Simulation summary

We ran r2SCAN ΔSCF on r2SCAN+rVV10 geometries on a W atom (in F5W; bonded to 5 F, and to N of the surface) of the adsorbed product of the step WF6 → WF5* + F* on bare GaN(10-10) (coverage 1.01 per nm²) (remark: not checked against measurements; the product may have lower forms; less sure for a transition metal in a compound) and found that its W 4f7/2 BE shift, initial-state part (reference: W bonded to 6 F in gas-phase WF6) is -1.55 eV.